Simulation summary

[PBE+D3(BJ)] ILiO₄ (I4₁/a, tetragonal), two-dimensional structure, 1-layer slab: mean electron effective mass = 1.06 m_e
[r2SCAN+D3(BJ)-ATM] K₂La₂O₁₂Sn₃Zr (I4mm, tetragonal) (remark: doubtful): hole mass (harmonic mean over directions) = 1.904 m_e
[DFT (r2SCAN)] Bi₄MgO₁₂Zn (Pm, monoclinic): volume = 13.2 Å³/atom
[DFT (PBEsol)] calcium magnesium silicide (010) (Pnma, orthorhombic), film 8.8 angstroms in thickness: ionization energy = 3.34 eV
[DFT (PBEsol)] rutile hafnia (001), film 9.6 angstroms in thickness: electron affinity = 2.08 eV; vs expt.: HfO2 (phase not stated): electron affinity 2.5 eV
[MACE-MPA-0+D3(BJ) (machine-learned potential)] CdI2-type hafnium diselenide: volume = 23.9 Å³/atom
[DFT (r2SCAN)] Ti3CN2 (P-3m1): density of states within about 0.2 eV of the Fermi level = 0.371 states/eV per atom
[rev-vdW-DF2] GaIn₃SSe₃ (Cm, monoclinic), two-dimensional structure, 1-layer slab: theoretical band gap = 1.45 eV
[DFT (PBEsol)] NbO, (110) film, about 8 Å thick: lattice constant a = 4.191 Å, lattice constant b = 5.927 Å, mean distance to the nearest neighbour = 2.051 Å, height between the outermost atoms = 6.002 Å
[DFT (PBE)] α-tin monoselenide (Pnma, orthorhombic) (remark: doubtful): theoretical band gap = 0.77 eV; vs expt.: band gap 0.92 eV (single crystal, grown by chemical vapour transport)
[PBEsol+U] chalcopyrite CuInS2 (I-42d), (110) surface, 9.9 Å film: theoretical smallest direct gap = 0.929 eV; vs expt.: bulk CuInS2 (chalcopyrite, I-42d): band gap 1.5 eV
[DFT (r2SCAN)] S₅SeSn₂Zr, two-dimensional structure (remark: doubtful): electron affinity = 5.57 eV